Computed values

InGaZnO₄ (IGZO) [P2/m], Se substituting for O, row-ordered Ga/Zn, charge state 0, at the O site coordinated to 1 Ga (1.94 Å) and 3 In (2.21–2.23 Å)
functional: r2SCAN
remark: such values missed their lab check, which had only other elements
initial-state shift in Ga 2p core-electron binding energy (ΔCEBE) from its perfect-crystal value, for a single atom 2.3 Å from the defect center: 0.33 eV
initial-state In 3d core-level binding-energy shift relative to the perfect crystal, averaged over 3 atoms 2.5 Å from the defect center: 0.16 eV